First-principles data

With r²SCAN + T-matrix and Boltzmann transport, we obtain for an yttrium-for-carbon substitution (Y_C) in 4H-silicon carbide (4H polytype, quasi-cubic (k) C site, charge +2, 1 unpaired electron, Y relaxed off the site, no free-carrier scattering, averaged over directions) (remark: this method missed its lab check on dopants that give free carriers; the defect's scattering is probably a little low; leaves out scattering by the defect's spin or reorientation) a lattice thermal conductivity at 300 K (1e17 defects/cm³) of 425 W/(m K), a lattice thermal conductivity at 300 K (1e18 defects/cm³) of 395 W/(m K), a lattice thermal conductivity at 300 K (1e19 defects/cm³) of 269 W/(m K) and a lattice thermal conductivity at 300 K (1e20 defects/cm³) of 112 W/(m K).